DFT results

Calculations on simple cubic Sb (at 2 GPa) with PBE+D3(BJ) yield a mean Fermi velocity of 16.37 10⁵ m/s.

Calculations on WMo7N8 in P2/m (+3% uniaxial strain along [100]) with r²SCAN yield a density of states within about 0.4 eV of the Fermi level of 0.395 states/eV per atom.